tetragonal Cd₃WN₄ (space group I4̄2m) | PET-OMAD-S (machine-learned potential) | elastic constant C44: 47.35 GPa | Poisson's ratio (Voigt–Reuss–Hill average): 0.360 | aggregate compressional wave velocity V_P: 4.731 km/s | speed of sound (shear waves, polycrystal): 2.214 km/s | θ_D^el: 300.7 K
antiperovskite Ca₃SnO (space group Pm3̄m), uniaxial strain ε = -1.5% along [111] | rev-vdW-DF2 | strain energy: 1.934 meV atom⁻¹ | uniaxial stress σ (positive in tension): -1.860 GPa
La3In2 (space group Immm), -3.6% biaxial strain in the (010) plane, other dimensions held | DFT-r2SCAN | frequency of the lowest Γ-point optical mode (negative values denote imaginary frequencies): -40.20 cm^-1
trigonal Hg₆S₃Se₂Te (space group P31m) | DFT-r2SCAN | mass density: 7.643 g/cm³ | average nearest-neighbor distance: 2.610 angstrom | unit-cell edge length a: 7.486 angstrom | c lattice constant: 7.097 angstrom | average of the 4 shortest interatomic distances from the Hg site: 2.655 angstrom
tetragonal MoRh₆Si (space group P4/mmm) | DFT (LDA) | DOS near E_F (about ±0.2 eV): 0.651 states/eV per atom
tetragonal TiNbMoZn (space group P4mm) | DFT-HSE06 | bulk elastic modulus: 159 GPa
tetragonal Hf₄RhZn (space group P4/mmm), (001) in-plane biaxial strain of +3% | r2SCAN+SOC | DOS near E_F (about ±0.2 eV): 0.574 states/eV per atom | strain energy: 20.52 meV atom⁻¹ | mean in-plane normal stress in the tension-positive convention: 5.671 GPa
orthorhombic Ba₃SnS₄ (space group Pmm2), under 6 GPa | DFT-HSE06 | calculated E_gap: 1.45 eV
tetragonal TaVMn₄Ga₂ (space group I4/mmm) | MS0 (remark: doubtful) | volume: 12.7 Å3/atom
orthorhombic W₃MoC₄ (space group Pmm2) | DFT-PBEsol | frequency of the lowest Γ-point optical mode (negative values denote imaginary frequencies): 170.5 cm^-1 | λ_ep: 0.158 | electron MFP at 300 K: 23.94 nm
trigonal WHfSe₃Te (space group P3m1), in the unit cell of WTiSe₃Te | rVV10 (remark: without LO-TO splitting) | ω_max(Γ): 278 cm^-1
trigonal GaInAsSb (space group P3m1), (112̄0) in-plane biaxial strain of -0.75% | PET-MAD-S 1.6 (machine-learned potential) | strain energy: 1.111 meV atom⁻¹ | mean in-plane normal stress in the tension-positive convention: -0.816 GPa